Formula & Symmetry & Case & Theory & Remark & Result \\
\hline
layered perovskite Sr2MoO4 & I4/mmm & - & r2SCAN & - & electronic DOS in a window of about ±0.2 eV centered on the Fermi energy 0.335 states/eV per atom \\
orthorhombic Mg$_2$Ge$_3$ & Pnnm & - & r2SCAN & - & electronic DOS in a window of about ±0.2 eV centered on the Fermi energy 0.308 states/eV per atom \\
hexagonal CuNi$_5$ & P$\bar{6}$m2 & - & r2SCAN & - & electronic DOS in a window of about ±0.2 eV centered on the Fermi energy 1.222 states/eV per atom; spin polarisation in the vicinity of the Fermi level -75.98 %; VRH shear modulus G 83.15 GPa; Young's modulus E in the Hill approximation 218.3 GPa; elastic constant C$_{11}$ 329.7 GPa; elastic constant C$_{12}$ 142.2 GPa \\
orthorhombic Mo$_3$SiC & Cmcm & constrained to the Ta$_3$SiC lattice & r2SCAN & - & electronic DOS in a window of about ±0.2 eV centered on the Fermi energy 0.713 states/eV per atom \\
monoclinic Sn$_3$Ni$_4$Sb & Cm & - & PBEsol & - & electronic DOS in a window of about ±0.2 eV centered on the Fermi energy 0.476 states/eV per atom \\
orthorhombic Pt$_3$Ti & Pmmn & - & PBEsol & - & electronic DOS in a window of about ±0.2 eV centered on the Fermi energy 0.435 states/eV per atom \\
tetragonal GaNiPt$_2$ & P4/mmm & - & r2SCAN+SOC & - & electronic DOS in a window of about ±0.2 eV centered on the Fermi energy 0.513 states/eV per atom; largest local spin magnetic moment μ$_{spin}$ 0.648 μ_B; max. abs. orbital moment on a single atom 0.022 μ_B \\
trigonal MoHfSnS$_6$ & P3m1 & at a pressure of 4 GPa & rev-vdW-DF2 & - & electronic DOS in a window of about ±0.2 eV centered on the Fermi energy 0.206 states/eV per atom \\
tetragonal HfYGe & P4/nmm & - & GAM & - & electronic DOS in a window of about ±0.2 eV centered on the Fermi energy 0.884 states/eV per atom \\
tetragonal Sn$_2$InAu$_2$Ag & P$\bar{4}$m2 & - & PBEsol & - & electronic DOS in a window of about ±0.2 eV centered on the Fermi energy 0.329 states/eV per atom \\
tetragonal AlRu$_6$Ni & P4/mmm & - & mBEEF & - & electronic DOS in a window of about ±0.2 eV centered on the Fermi energy 1.195 states/eV per atom \\
tetragonal Co$_4$LaCaGe$_4$ & P4/mmm & - & TASK & - & electronic DOS in a window of about ±0.2 eV centered on the Fermi energy 0.646 states/eV per atom \\
tetragonal BiNiPbF & P4/nmm & uniaxial strain ∥ [001]: +1.5%, transverse dimensions constant & HSE06 & doubtful: the k-mesh, or the interpolation on it, may be too coarse & electronic DOS in a window of about ±0.2 eV centered on the Fermi energy 0.367 states/eV per atom \\
orthorhombic Co$_4$Ir$_2$MoTa & Cmmm & - & PBEsol & - & electronic DOS in a window of about ±0.2 eV centered on the Fermi energy 0.815 states/eV per atom; spin polarisation in the vicinity of the Fermi level 3.07 %; largest local spin magnetic moment μ$_{spin}$ 0.046 μ_B \\
cubic ordered PuAs$_{0.75}$P$_{0.25}$ & Pm$\bar{3}$m & biaxially strained by +0.5% in the (001) plane & PBEsol & - & electronic DOS in a window of about ±0.2 eV centered on the Fermi energy 3.579 states/eV per atom; spin polarisation in the vicinity of the Fermi level 97.65 %; largest local spin magnetic moment μ$_{spin}$ 4.636 μ_B; strain energy E$_s$ 1.007 meV/atom; mean in-plane stress (negative in compression) 1.197 GPa \\
monoclinic ordered Zr$_2$Te$_{2.5}$S$_{0.5}$ & C2/m & - & HSE06 & doubtful & electronic DOS in a window of about ±0.2 eV centered on the Fermi energy 0.236 states/eV per atom \\